Simulation summary

formula; space group; theory; remark; energy relative to the composition-weighted average of AlAs and AlN in their F-43m forms [meV per atom]
Al8As7N; F-43m; optB86b-vdW; doubtful: it includes the strain energy of another functional's geometry; 150.6